YWO4 (I41/a) | r2SCAN | formation enthalpy -2.90 eV/atom
AlC2Mo3 MAX phase | HSE06 | average volume per atom 12.2 A^3/atom
Pd7Pt (Cmmm, #65) | EAM (force field) | average volume per atom 14.7 A^3/atom
Ba2Cu6In (P-3m1, #164) | r2SCAN | mass density 6.965 g/cm3 | ⟨dNN⟩ 2.723 Å | unit-cell edge length a 5.990 Å | unit cell dimension c 5.914 Å | average Cu-site bond length (5 nearest neighbors) 2.628 Å